Calculated properties

InSc2Hf6 (space group Immm) was studied in r2SCAN+SOC (remark: doubtful: it includes the strain energy of another functional's geometry), where its energy relative to the composition-weighted average of Sc8In and Hf8In in their I4/mmm forms equals 27.60 meV/atom.